Simulation summary

[TM] Be2TeO in Cmmm: E_form = -1.1 eV per atom
[HSE06+D3] RuO4 in C2/c: calculated band gap = 3.9 eV
[DFT (r2SCAN)] Rb5AuI4 in I4/mmm (remark: doubtful): directional harmonic mean hole mass ⟨1/m_h*⟩⁻¹ = 2.156 mₑ
[DFT (r2SCAN)] KCaSb in P6_3/mmc: average volume per atom = 32 A^3/atom
[DFT-PBEsol] W4Ni3 in P6/mmm: K_0 = 299 GPa
[SG4] BaCdSe2 in P63/mmc: stiffness matrix element C33 = 85.87 GPa, stiffness matrix element C44 = 20.15 GPa, Poisson's ratio (Voigt–Reuss–Hill average) = 0.343, polycrystalline longitudinal sound velocity = 3.517 km/s, aggregate shear-wave velocity V_S = 1.718 km/s, Debye temperature from elastic constants = 189.9 K
[HSE12s] Pd2AuAl3 in P4/mmm, cell parameters taken from Pd2NiAl3: near-Fermi-level density of states (DOS, window half-width ≈ 0.2 eV) = 0.201 states/eV per atom
[HISS+SOC] WRu3 in Pmm2 (remark: doubtful: it includes the strain energy of another functional's geometry): energy relative to the P63/mmc phase = 75.00 meV atom⁻¹
[PET-MAD-S 1.6 (machine-learned potential)] CaI2 in P-62m: average volume per atom = 35 A^3/atom
[DFT-PBEsol] Ga4SnSb2Te in I-42m, external pressure of 4 GPa (remark: without LO-TO splitting): highest Γ-point phonon frequency = 253 cm^-1
[MS0] Ga2BP3 in Cmc2_1: average volume per atom = 17 A^3/atom
[DFT-PBEsol] SrAgTeCl in P4/nmm: average volume per atom = 25 A^3/atom
[DFT (LDA)] HfV3C4 in Pm-3m: E_form = -0.5 eV per atom
[DFT (LDA)] CdSnS3 in R-3 (remark: without LO-TO splitting): highest Γ-point phonon frequency = 341 cm^-1
[DFT (r2SCAN)] Sc2Te3 in R-3c: unit-cell parameter a = 7.270 Å, c-axis length = 20.00 Å, ρ_calc = 5.144 g/cm3, mean nearest-neighbour distance = 2.912 Å [experiment: Sc2Te3 (phase not stated): density 5.29 g/cm³]
[DFT (r2SCAN)] Cr5Al4Si in P4/mmm: net spin moment = 1.3 μB per atom
[hybrid DFT (HSE06)] CsTaO3 in Pm-3m: calculated direct band gap = 3.024 eV
[DFT-PBEsol] CsMg2Cd2Bi3 in P4mm: Voigt–Reuss–Hill shear modulus = 7.10 GPa, Young's modulus (Voigt–Reuss–Hill average) = 19.33 GPa, stiffness matrix element C11 = 47.47 GPa, stiffness matrix element C12 = 14.41 GPa, stiffness matrix element C13 = 16.19 GPa, stiffness matrix element C33 = 26.95 GPa
[DFT (r2SCAN)] Ba3GaO in Pm-3m: E_form = -1.3 eV per atom
[DFT (r2SCAN)] Ti3Rh2CoAl3 in P-62m: net spin moment = 0.1 μB per atom
[PET-OMat-S (machine-learned potential)] WRuCoNi in Pmmm: average volume per atom = 13 A^3/atom
[BEEF-vdW] CrMo2Si in Ama2: E_form = -0.3 eV per atom
[DFT (r2SCAN)] YMnAl2 in Cmcm: net spin moment = 0.8 μB per atom
[optB88-vdW] rhombohedral graphite (C) in R-3m, [1-100]–[11-20] shear strain: +2.25%: wavenumber of the lowest-lying optical phonon at the Brillouin zone centre (negative if imaginary) = 842.6 cm^-1